Computed values

rutile germanium dioxide (space group P4_2/mnm, tetragonal), Al_Ge, N↑ − N↓ equivalent to 1 μB at q = 0 and 0 μB at q = -1; HISS (remark: such values missed their lab check); Eem^vert (e⁻ capture, initial q = 0) 2.58 eV; vertical photoionization energy for hole emission from charge state 0 2.46 eV
polar orthorhombic hafnium oxide (space group Pca2_1, orthorhombic), O_i, N↑ − N↓ equivalent to 1 μB at q = -1 and 0 μB at q = -2; r²SCAN (remark: one charge is never the lowest (negative U); such energies were too low in their lab check); Eem^vert (e⁻ capture, initial q = -1) 2.15 eV; vertical photoionization energy for hole emission from charge state -1 2.79 eV
beta-gallium oxide, O_i, overall spin moment 1 μB when the defect charge is -1, 0 μB when it is -2, metastable arrangement when it is -2; r²SCAN (remark: one charge is never the lowest (negative U); a lower electronic state was found; the host also self-traps holes; such energies were too low in their lab check); vertical photoluminescence energy for hole capture at charge -2 0.67 eV
alpha-alumina (space group R-3c, rhombohedral), Au_Al, N↑ − N↓ equivalent to 1 μB at q = +1 and 2 μB at q = 0; r²SCAN (remark: such energies were too low in their lab check); Eem^vert (e⁻ capture, initial q = +1) 3.97 eV; vertical optical ionization energy, electron to the conduction band, initial charge state 0 6.46 eV; vertical photoluminescence energy for hole capture at charge 0 0.70 eV; vertical photoionization energy for hole emission from charge state +1 3.19 eV
zincblende gallium arsenide, Ga_As, N↑ − N↓ equivalent to 1 μB at q = -1 and 0 μB at q = -2; HSE06 (remark: such energies were too low in their lab check); Eem^vert (e⁻ capture, initial q = -1) 0.35 eV; vertical optical ionization energy, electron to the conduction band, initial charge state -2 0.80 eV; vertical photoluminescence energy for hole capture at charge -2 0.55 eV; vertical photoionization energy for hole emission from charge state -1 1.00 eV
alpha-quartz silica (space group P3_221, trigonal), H_i-S_O pair, overall spin moment 1 μB when the defect charge is +2, 0 μB when it is +1, metastable arrangement when it is +1; HISS (remark: the same atoms are lower as another defect; the pair isn't bound at some charges; such values missed their lab check); Eem^vert (e⁻ capture, initial q = +2) 6.80 eV; vertical photoionization energy for hole emission from charge state +2 2.17 eV
beta-silicon nitride, H_i-Vac_Si pair, overall spin moment 0 μB when the defect charge is +1, 1 μB when it is 0, metastable arrangement when it is 0; r²SCAN (remark: the same atoms are lower as another defect; the spin is unsure; such energies were too low in their lab check); Eem^vert (e⁻ capture, initial q = +1) 2.77 eV; vertical photoionization energy for hole emission from charge state +1 2.22 eV
anatase TiO2 (space group I41/amd), Bi on Ti's site, net spin 0 μB at charge +1 and 1 μB at charge 0; DD-r2SCAN (remark: one charge is never the lowest (negative U); the host also self-traps holes; such values missed their lab check); vertical photoluminescence energy for hole capture at charge 0 2.05 eV
zincblende gallium phosphide, Vac_P, N↑ − N↓ equivalent to 1 μB at q = 0 and 0 μB at q = -1; HSE06 (remark: one charge is never the lowest (negative U); such energies were too low in their lab check); Eem^vert (e⁻ capture, initial q = 0) 0.68 eV; vertical optical ionization energy, electron to the conduction band, initial charge state -1 1.72 eV; vertical photoluminescence energy for hole capture at charge -1 0.54 eV; vertical photoionization energy for hole emission from charge state 0 1.58 eV
4H-silicon carbide, Mg_Si-B_C pair, quasi-cubic (k) C and Si sites, total magnetic moment 0 μ_B for q = -1 and 1 μ_B for q = -2, metastable configuration for q = -1; DD-r2SCAN (remark: such values missed their lab check); Eem^vert (e⁻ capture, initial q = -1) 1.21 eV; vertical optical ionization energy, electron to the conduction band, initial charge state -2 2.05 eV; vertical photoluminescence energy for hole capture at charge -2 1.45 eV; vertical photoionization energy for hole emission from charge state -1 2.30 eV
hexagonal lanthanum oxide, vanadium at the La position, N↑ − N↓ equivalent to 1 μB at q = +1 and 2 μB at q = 0; DD-r2SCAN (remark: such values missed their lab check); Eem^vert (e⁻ capture, initial q = +1) 1.29 eV; vertical optical ionization energy, electron to the conduction band, initial charge state 0 4.22 eV
IGZO (space group P2/m, monoclinic), Si_Ga-N_O pair, ordered-cation model, O site with local environment Ga×2, Zn×2, mean 2.03 Å, N↑ − N↓ equivalent to 1 μB at q = +3 and 0 μB at q = +2; HISS (remark: the pair isn't bound at some charges; such values missed their lab check); Eem^vert (e⁻ capture, initial q = +3) 0.89 eV; vertical photoionization energy for hole emission from charge state +3 3.16 eV
ordered Hf0.5Zr0.5O2 (space group Pc, monoclinic), H_i-Al_Zr pair, overall spin moment 1 μB when the defect charge is -1, 0 μB when it is -2, metastable arrangement when it is -2; r²SCAN (remark: one charge is never the lowest (negative U); one charge would lose its carrier to a band; the host also self-traps holes; such energies were too low in their lab check); vertical photoluminescence energy for hole capture at charge -2 3.86 eV
bixbyite indium oxide (space group Ia-3, cubic), Cd_In, In site with 6 O ligands, mean bond length 2.19 Å, net spin moment 1 μB when the charge is 0 and 0 μB when it is -1; HISS (remark: such values missed their lab check); Eem^vert (e⁻ capture, initial q = 0) 1.75 eV; vertical optical ionization energy, electron to the conduction band, initial charge state -1 3.15 eV
monoclinic zirconia, Tc_Zr, N↑ − N↓ equivalent to 0 μB at q = +3 and 1 μB at q = +2; HISS (remark: such values missed their lab check); Eem^vert (e⁻ capture, initial q = +3) 4.34 eV
wurtzite zinc oxide, C_O, overall spin moment 1 μB when the defect charge is +3, 0 μB when it is +2, metastable arrangement when it is +3; r²SCAN (remark: one charge is never the lowest (negative U); such energies were too low in their lab check); Eem^vert (e⁻ capture, initial q = +3) 0.34 eV; vertical photoionization energy for hole emission from charge state +3 0.92 eV
cubic scandium oxide, Vac_Sc, Sc site with 6 O ligands, mean bond length 2.12 Å, net spin moment 1 μB when the charge is -2 and 0 μB when it is -3; DD-r2SCAN (remark: one charge is never the lowest (negative U); such values missed their lab check); Eem^vert (e⁻ capture, initial q = -2) 3.19 eV; vertical optical ionization energy, electron to the conduction band, initial charge state -3 5.90 eV; vertical photoluminescence energy for hole capture at charge -3 0.82 eV; vertical photoionization energy for hole emission from charge state -2 3.52 eV
C (space group Fd-3m), W on C's site, net spin 0 μB at charge +2 and 1 μB at charge +1; HISS (remark: such values missed their lab check); Eem^vert (e⁻ capture, initial q = +2) 4.49 eV; vertical photoionization energy for hole emission from charge state +2 1.53 eV
cubic Y2O3 (space group Ia-3), N on O's site, net spin 1 μB at charge 0 and 0 μB at charge -1; r²SCAN (remark: the host also self-traps holes; such energies were too low in their lab check); vertical photoluminescence energy for hole capture at charge -1 0.75 eV; vertical photoionization energy for hole emission from charge state 0 2.72 eV
wurtzite gallium nitride, Ta_i, N↑ − N↓ equivalent to 0 μB at q = +5 and 1 μB at q = +4; HISS (remark: the same atoms are lower as another defect; an unsure charge correction; such values missed their lab check); Eem^vert (e⁻ capture, initial q = +5) 2.25 eV; vertical optical ionization energy, electron to the conduction band, initial charge state +4 3.85 eV; vertical photoluminescence energy for hole capture at charge +4 0.21 eV; vertical photoionization energy for hole emission from charge state +5 1.81 eV
periclase (magnesium oxide), Fe_Mg, N↑ − N↓ equivalent to 5 μB at q = +1 and 4 μB at q = 0; DD-r2SCAN (remark: such values missed their lab check); Eem^vert (e⁻ capture, initial q = +1) 3.14 eV; vertical optical ionization energy, electron to the conduction band, initial charge state 0 5.80 eV; vertical photoluminescence energy for hole capture at charge 0 2.82 eV; vertical photoionization energy for hole emission from charge state +1 5.48 eV
2H-aluminum nitride, Mo_Al, N↑ − N↓ equivalent to 2 μB at q = +1 and 1 μB at q = 0; HISS (remark: the spin is unsure; such values missed their lab check); Eem^vert (e⁻ capture, initial q = +1) 1.64 eV; vertical optical ionization energy, electron to the conduction band, initial charge state 0 3.24 eV; vertical photoluminescence energy for hole capture at charge 0 3.38 eV; vertical photoionization energy for hole emission from charge state +1 4.98 eV